First-principles data

intermetallic SrGa2 (space group P6/mmm, #191)
functional: phonons alone in r2SCAN, at 300 K
r2SCAN electron mean free path at 300 K, including any spin-orbit correction: 8.2 nm
phonon-limited electrical resistivity at 300 K (r2SCAN, including any spin-orbit correction): 27.58 micro-ohm cm